First-principles data

Calculations on a restructured amorphous SiO2 surface bearing free OH groups following uptake of 4.1 HCl per nm² (A = 1.45 nm² per surface cell) with r²SCAN+rVV10 (remark: a rebuilt layer, which a real surface needn't reach; one patch of a glass that a learned potential made) yield a mean Bader charge (added Cl bonded to 1 Si) of -0.78 e and a mean Cl-Si bond length (added Cl bonded to 1 Si) of 2.030 Å.
With ωB97M-V//ωB97X-D3(BJ), we obtain for dissociative electron ionisation of isolated CoI(CO)2 (products: CoI(CO), CO⁺, 2 e⁻) (remark: not checked against measurements) a thermochemical threshold energy at 0 K of 15.08 eV.
Calculations on an unsupported (110) thin film of fluorite-structured CeO2 (Fm-3m) with 7 cation layers (clean surface) with one-shot HSE06 on r²SCAN+rVV10 orbitals and geometries (remark: not checked against measurements; one-shot gaps come out too wide in this compound; the k-mesh can miss a band edge) yield an electron affinity (mean of both faces) of 1.60 eV and a calculated band gap (counting any surface states) of 4.0 eV.
With r2SCAN, we obtain for the Be_In defect in rhombohedral ZnInGaO4 in No. 160 a distance from the Be atom to its nearest neighbour, O (charge 0) of 1.62 Å, a displacement of the Be atom from the lattice site (charge 0) of 0.84 Å, a distance from the Be atom to its nearest neighbour, O (charge -1) of 1.65 Å and a displacement of the Be atom from the lattice site (charge -1) of 0.75 Å.
Calculations on one Ir atom on free-standing monolayer 1T-HfSe2 with one Se vacancy in the upper face with RPBE on r²SCAN+rVV10 geometries (remark: the same calculation in r2SCAN+rVV10 missed its lab check) yield a binding energy (at its deepest site, against the free atom, positive if bound) of 6.33 eV and an energy relative to an adatom on the pristine sheet (at its deepest site) of -2.02 eV.
With DD-PBE0 on HSE06 geometries, we obtain for the C_N–O_i pair in β-Si3N4 in No. 176 (charge 0, spin 1/2, on the N site with 3 Si at a mean 1.74 Å, about Cs symmetry, nucleus: N with 3 Si at 1.73 to 1.75 Å, 3.38 Å from the atom with the most spin, mean of 2 alike) an isotropic ¹⁴N hyperfine coupling a of 5.07 MHz, an axial ¹⁴N hyperfine coupling b (A∥ = a + 2b) of 0.90 MHz, a quadrupole coupling eQVzz/h of ¹⁴N of -2.38 MHz and a net spin on the atom (in its Voronoi cell) of 0.016 electrons.
Calculations on the negative Frank partial dislocation in cubic BP in No. 216 (Burgers vector 1/3⟨111⟩, line along ⟨110⟩, fault plane (111), core structure: 5/7 ring, with every atom fourfold, dipole array with cores 13 Å apart) with HSE06 on r²SCAN geometries (remark: the same calculation in r2SCAN missed its lab check; the cell has little or no gap, so it may not be converged; an electronic state is unsure; the structures' cores lie at unlike spacings) yield a core energy above that of the lowest structure in r2SCAN (mean of the B and P cores) of 0.377 eV/Å.
With PBEsol, we obtain for sigma-9 (114)[1-10] symmetric tilt grain boundary in bcc Mo containing B (1 solute atom per 0.84 nm²) (remark: only its sign in r2SCAN was checked against measurements) a Rice-Wang change in the work of separation per solute atom (negative if embrittling) (solute at its most stable site on either fracture surface) of 0.55 eV.
With r²SCAN+rVV10, we obtain for a free-standing (011) film of 8 cation layers cut from polar orthorhombic (Pca21) ZrO2 (polar axis c, with 2 H2O taken up on each face per 38 Å² cell) (remark: not checked against measurements; it may have no barrier to the lower form; only metastable) a mean cation Bader charge in cation layer 1 (counted from the polarization's positive face) of 2.65 e, a mean cation Bader charge in cation layer 2 (counted from the polarization's positive face) of 2.68 e, a mean cation Bader charge in cation layer 3 (counted from the polarization's positive face) of 2.67 e, a mean cation Bader charge in cation layer 4 (counted from the polarization's positive face) of 2.68 e, a mean cation Bader charge in cation layer 5 (counted from the polarization's positive face) of 2.68 e and a mean cation Bader charge in cation layer 6 (counted from the polarization's positive face) of 2.68 e.
Calculations on a Ga atom (bonded to 4 O; 3.38 Å from the defect) at an O vacancy holding two H (charge 0; as two H on metals; the missing O was bonded to 2 In, 1 Ga and 1 Zn; nearest metals In at 1.8 Å, Ga at 2.1 Å, Zn at 2.4 Å, In at 2.4 Å and In at 3.4 Å) in amorphous In-Ga-Zn-O (In:Ga:Zn = 2:3:1) with r2SCAN (remark: not checked against measurements; a learned potential made the glass; with the core hole its sign may differ) yield an initial-state Ga 1s binding-energy shift (relative to its element's mean in the defect-free film) of -0.16 eV and an initial-state Ga 1s binding-energy shift (relative to the same atom without the defect) of -0.04 eV.
Calculations on a shorted parallel-plate capacitor made of (0001)-oriented WZ Al0.67Sc0.33N and (111)-oriented, titanium-terminated TiN electrodes (8 cation planes thick, ordered alloy with zigzag chains of the rarer cation, rock-salt TiN strained to fit the film, single domain, with 1/3 N added for each outermost cation at its top interface, polarized away from the top interface) with RPBE on r²SCAN+rVV10 geometries (remark: the same calculation in HSE06 missed its lab check; the electrode is strained by up to 5.6%; an interface reacted; carriers spilled into the film in r2SCAN+rVV10, so barriers and fields reflect a pinned band edge, not the interface) yield an electron barrier (interface that the polarization points away from) of -0.37 eV, an electron barrier (interface that the polarization points toward) of 1.67 eV, a hole barrier (interface that the polarization points away from) of 3.49 eV and a hole barrier (interface that the polarization points toward) of 1.44 eV.
With transition-state theory on rev-vdW-DF2//r²SCAN+rVV10, we obtain for GeH4 adsorbed on p(2×2) asymmetric-dimer structure of clean Si(100) (1.18 nm² surface unit cell, gas-phase pressure of 10 Pa) (remark: this method missed its lab check on desorption) a log10 of the equilibrium fractional coverage by the intact molecule, ignoring reactions (250 °C) of -7.1.